CH3C(CH)OH(ads) on Ir(211)
functional: rev-vdW-DF2
shortest bond from adsorbate C to surface Ir: 2.04 Å
longest C-H bond length within the adsorbate: 1.10 Å
longest C-C bond length within the adsorbate: 1.50 Å
C-O bond length within the adsorbate: 1.34 Å
O-H bond length within the adsorbate: 0.99 Å